compound  space group  system  functional  remark  result
nickel cobalt pyrophosphate (NiCoP₂O₇)  C2, No. 5  -  r²SCAN+U and HSE06  -  effective e_33 along the optimum direction 0.37 C m⁻²; maximum longitudinal piezoelectric strain coefficient 7.7 pC/N; highest piezoelectric d constant for shear deformation 23.0 pC/N; magnitude of d_h 0.3 pC/N; largest longitudinal open-circuit electric field per unit uniaxial stress 79.0 mV m/N; max. thickness-mode k² 0.7 %
bismuth selenide (Bi₂Se₃)  C2/m, No. 12  holes  r²SCAN+SOC  The undoped crystal's own electrons and holes change the coefficient by 10 μV/K or more up to 10¹⁹ per cm³ at 600 K and up to 10²⁰ at 900 K, and the second set's often at heavier doping and lower temperature too. Those values, of which some even have their sign reversed, hang on the gap, and on giving electrons and holes the same relaxation time. r2SCAN usually makes a gap too narrow. HSE06 gives these bands a gap of 0.57 eV  Seebeck coefficient α for a doping density of 1e+18/cm³ at 300 K 563 μV K⁻¹; Seebeck coefficient α for a doping density of 1e+19/cm³ at 300 K 368 μV K⁻¹; Seebeck coefficient α for a doping density of 1e+20/cm³ at 300 K 190 μV K⁻¹; Seebeck coefficient α for a doping density of 1e+21/cm³ at 300 K 61 μV K⁻¹
CrZnAgF₆  P3̄1c, No. 163  at 300 kelvin  r²SCAN+U  -  frequency at 50% cumulative lattice thermal conductivity for 100 nm grains 53 1/cm; frequency at 90% cumulative lattice thermal conductivity for 100 nm grains 211 1/cm
DyAl3(BO3)4  R32  holes  r²SCAN+SOC  The holes are so heavy that they may hop rather than move in bands, which the calculation assumes  Seebeck coefficient α for a doping density of 1e+18/cm³ at 300 K 805 μV K⁻¹; Seebeck coefficient α for a doping density of 1e+19/cm³ at 300 K 606 μV K⁻¹; Seebeck coefficient α for a doping density of 1e+20/cm³ at 300 K 408 μV K⁻¹; Seebeck coefficient α for a doping density of 1e+21/cm³ at 300 K 206 μV K⁻¹
HfBa₂P₂N₆  R3̄m, No. 166  -  DFT-r2SCAN  -  total (electronic + ionic) dielectric constant 18.8
SrV4O10  Cm  -  r²SCAN+U  -  shortest V–O bond length 1.61 Å; shortest Sr–O bond length 2.50 Å
Ni₆O₇  P1̄, No. 2  at 600 kelvin  r²SCAN+U  -  lattice contribution to the thermal conductivity along a within one grain of size 100 nm 4.1 W/mK; lattice thermal conductivity along the b axis within a single 100 nm grain 4.0 W/mK; κ_L ∥ c (within one 100 nm grain) 3.3 W/mK
La₃AsS₆  Cmc2₁, No. 36  -  r²SCAN+rVV10  without LO-TO splitting  highest Γ-point phonon frequency 356 1/cm
tricalcium uranate (Ca₃UO₆)  R3̄, No. 148  -  DFT-r2SCAN  -  clamped-ion dielectric permittivity ε(∞) 3.59; lattice contribution to the static dielectric constant 5.92; optical index n 1.90; double refraction 0.032; reflectivity below the band gap 0.096; α_el 16.9 Å³ per formula unit
ScBiSe₃  R3m, No. 160  at 300 kelvin  r²SCAN+rVV10  -  a-axis phonon thermal conductivity κ_ph 4.2 W/mK; lattice thermal conductivity κ_l in the b direction 4.2 W/mK; κ_ph ∥ c 1.4 W/mK
barium tetragermanate (BaGe₄O₉)  P321, No. 150  at 600 kelvin  DFT-r2SCAN  -  Λ_median of heat-carrying phonons 9.8 nm; median heat-carrier speed 2.3 km/s; median τ_ph (heat carriers) 4.0 ps
alpha-BiB3O6  C2  -  DFT-r2SCAN  -  F_vib(50 K) 112 meV per atom; F_vib(100 K) 111 meV per atom; F_vib(200 K) 103 meV per atom; F_vib(298 K) 90 meV per atom; F_vib(600 K) 24 meV per atom; F_vib(1000 K) -112 meV per atom